Computed values

Calculations on Bi₂CaMg₂ [P3̄m1, trigonal] with r²SCAN+rVV10 yield a ΔEf of -0.70 eV per atom. Calculations on Pm15AsSe8O48 [P1] with r2SCAN yield a ΔEf of -2.39 eV per atom. Calculations on Ruddlesden-Popper Mo₂O₇Sr₃ with r2SCAN yield a ΔEf of -2.70 eV per atom. Calculations on Ru₆Sc₅Sn [Cmmm, orthorhombic] with r2SCAN yield a ΔEf of -0.55 eV per atom. With r2SCAN, we obtain for YNiAl [P-62m] a ΔEf of -0.59 eV per atom. Calculations on AgAlCd₂S₄ [I4̄2m, tetragonal] with HSE06 yield a ΔEf of -0.84 eV per atom. Calculations on FeGaMn₄ [C2/m, monoclinic] (no spin) with r2SCAN yield a ΔEf of 0.51 eV per atom. With r2SCAN, we obtain for Co₂RuSi₂ [Pmma, orthorhombic] a ΔEf of -0.19 eV per atom. Calculations on Fe₆₄Si₆₃V [Pm3̄m, cubic] with r2SCAN yield a ΔEf of -0.27 eV per atom. Calculations on ordered Hg₀.₅Zn₀.₅Te [P4̄m2, tetragonal] with PBEsol yield a ΔEf of -0.26 eV per atom. Calculations on Cu2CdSiTe2Se2 [Fmm2] with r²SCAN+rVV10 yield a ΔEf of -0.31 eV per atom. Calculations on TaNbO4 [I41] with r2SCAN yield a ΔEf of -2.83 eV per atom. Calculations on Hf2TiN3 [I4/mmm] with r2SCAN yield a ΔEf of -1.92 eV per atom. Calculations on Ag₈AlBa₁₆O₃₂Sc₇ [I4/mmm, tetragonal] with r2SCAN yield a ΔEf of -2.70 eV per atom. With r2SCAN, we obtain for CHf₃N₂ [Immm, orthorhombic] a ΔEf of -1.68 eV per atom. Calculations on MoO₂₄Sr₈Zr₇ [P1̄, triclinic] with r²SCAN0 yield a ΔEf of -3.51 eV per atom. Calculations on MgBeGe2As4 [I-4] with r2SCAN yield a ΔEf of -0.26 eV per atom. With HSE06, we obtain for Ba2InNbO6 [Fm-3m] a ΔEf of -2.70 eV per atom. Calculations on Cl₃Gd [C2/m, monoclinic] with r²SCAN+rVV10 yield a ΔEf of -2.62 eV per atom. In experiments on Cl3Gd (α), the formation enthalpy is -245.5 kcal/mol (298 K). With r2SCAN, we obtain for Ba₂BrCuO₂ [R3̄m, rhombohedral] a ΔEf of -2.27 eV per atom. Calculations on Al₂O₄Sr [Fd3̄m, cubic] with HSE06 yield a ΔEf of -2.84 eV per atom. In the lab, Al2O4Sr (α, P21) shows a formation enthalpy of -2338.9 kJ/mol (298 K). With r²SCAN+U, we obtain for Sr23MgNi24O72 [P1] (no spin) a ΔEf of -1.85 eV per atom. With HSE06+D3, we obtain for AlInLi₂Te₄ [I4̄, tetragonal] a ΔEf of -0.75 eV per atom. With rev-vdW-DF2, we obtain for ordered Sn₀.₀₆₂₅Si₀.₉₃₇₅F₄ [P4̄3m, cubic] a ΔEf of -3.13 eV per atom.